When tetragonal (P42/nmc) ZrO2 with Lu on 12.5% of the cation sites and Nb on 12.5% of the cation sites (stress-free, one quasi-random Zr24Lu4Nb4O64 cell) is calculated with HSE06 on r²SCAN+rVV10 geometries (remark: the same calculation in r2SCAN+rVV10 missed its lab check), the relative energy with respect to the ferroelectric Pca2_1 phase is -8.8 meV per formula unit. When Sb-doped stepped Rh(211) (one dopant atom on the Rh site 2.2 Å below the surface) is calculated with rev-vdW-DF2, the height of the antimony atom over the uppermost atoms of the pristine surface is -2.18 Å, the Δr(Sb) relative to the lattice site is 0.05 Å, the r(Sb–nearest Rh) is 2.64 Å, the AIM atomic charge q_Sb is 0.80 e and the maximum host-atom displacement is 0.08 Å. When EtOH adsorbed on aminated monoclinic HfO2(001), with 3.8 bridging NH2 and 3.8 bridging OH per nm² (adsorbed as the whole molecule, 0.95 per square nanometre) is calculated with RPBE-D3//r²SCAN+rVV10 (remark: not checked against measurements; the surface is metastable, as it has a lower form), the binding energy to the surface (negative if bound) is -0.81 eV. We ran rev-vdW-DF2//r²SCAN+rVV10 on a rearranged form of amorphous Si3N4 with NH2 and NH, after adsorbing 0.9 HF per nm² (1.16 nm² cell) (remark: a rebuilt layer, which a real surface needn't reach; one patch of a glass that a learned potential made) and found that its vacuum level offset between the modified and unmodified surfaces (modified minus unmodified), referenced to the bulk-like region of the slab is -0.18 eV. We ran optB88-vdW//rev-vdW-DF2 on the reaction of adsorbed Al(CH3)3Cl with adsorbed RuCl(CO)3 to form adsorbed Ru(CH3)Cl(CO)3 and Al(CH3)2Cl on Ru(0001) (remark: the same calculation in rev-vdW-DF2 missed its lab check; a bond is so stretched that an adsorbate may be little more than its pieces; close to its periodic image, so may depend on the cell's size; the barrier may be far too high, as the path may not begin at the reactant's lowest pose; the path may not begin at the reactant's pose; only an estimate, as no saddle converged) and found that its activation barrier with respect to the separately adsorbed reactants is 2.19 eV. We ran DD-PBE0 on interstitial H in amorphous In-Ga-Zn oxide (In:Ga:Zn = 2:2:1) (168-atom sample no. 2) (remark: a learned potential made the glass; not checked against measurements) and found that its conduction band minimum minus the (+1/-1) transition level from the lowest formation energy over sites in each charge state (only the hydride included for -1) is -0.37 eV and its EC − ε(+1/-1) with each charge state at its lowest-energy site is -0.24 eV. We ran rev-vdW-DF2 on an ordered monolayer of the thiol C6HF5S (R-SH → RS* + ½ H2, R = pentafluorophenyl) on bare Au(111) (remark: this kind of calculation missed its lab check; without the metal adatoms that real thiolates bind; without the herringbone reconstruction) and found that its most favourable monolayer density in terms of energy per molecule (of 2.75, 3.43 and 3.92) is 3.43 molecules/nm². We ran B2GP-PLYP-D3(BJ)//ωB97X-D3(BJ) on F atom elimination from SnF(NH2)3 upon gas-phase electron capture to leave the Sn(NH2)3⁻ anion (remark: not checked against measurements) and found that its 0 K thermochemical threshold energy is 2.97 eV.